DFT results

cesium metatitanate [#63]
functional: hybrid DFT (HSE06)
calculated band-gap energy: 5.1 eV

Mg2OsH6 [#225]
functional: hybrid DFT (HSE06)
calculated band-gap energy: 4.7 eV

AgAuP4 [#65]
functional: hybrid DFT (HSE06)
calculated band-gap energy: 0.0 eV

C5H6N2OS [P21/c]
functional: r2SCAN+rVV10
calculated band-gap energy: 3.0 eV

NaCaLuH6 [#174]
functional: hybrid DFT (HSE06)
calculated band-gap energy: 4.2 eV

BaNiHfS3 [P21/m]
functional: hybrid DFT (HSE06)
calculated band-gap energy: 0.0 eV

C6H20Br2N2O2 [#2]
functional: hybrid DFT (HSE06)
calculated band-gap energy: 6.3 eV

NaC6O2Br4 [#14]
functional: hybrid DFT (HSE06)
calculated band-gap energy: 1.3 eV

K5Ti3F14 [#128]
functional: hybrid DFT (HSE06)
calculated band-gap energy: 3.1 eV

Sr5InS6 [#12]
functional: hybrid DFT (HSE06)
calculated band-gap energy: 0.7 eV

CaIrAsO6 [#163]
functional: hybrid DFT (HSE06)
calculated band-gap energy: 1.3 eV

HgAsP [#8]
functional: hybrid DFT (HSE06)
calculated band-gap energy: 0.0 eV

Cs3LuV2O8 [#11]
functional: DFT (r2SCAN)
calculated band-gap energy: 3.7 eV

ZnNiHfO4 [#74]
functional: hybrid DFT (HSE06)
calculated band-gap energy: 4.2 eV

Tl3IF2 [P21/m]
functional: hybrid DFT (HSE06)
calculated band-gap energy: 3.2 eV

SrLaMg4 [#216]
functional: DFT (r2SCAN)
calculated band-gap energy: 0.0 eV